Computed values

cubic Ga3AlP4 [P-43m], Ga-site Rh (Rh_Ga), ordered phase of the alloy
functional: DD-RSH-CAM
nearest-neighbour Rh–P distance, charge state -1: 2.35 Å
displacement of Rh from the lattice site in charge state -1: 0.00 Å
nearest-neighbour Rh–P distance, charge state -2: 2.31 Å
displacement of Rh from the lattice site in charge state -2: 0.20 Å